crystal  space group  system  theory  remark  magnetic moment per atom [μB per atom]
RuCoPtNi  Pmmm  -  PBE  not the ground state  0.68
Fe₂PtCo  Pmmm  lattice parameters set to Fe₂PtPd values  PBE  -  1.93
Fe₃IrPt₃Ni₅  Pmmm  -  PBEsol  -  1.14
SmNiFeSn2  I-4m2  -  PBEsol  -  1.60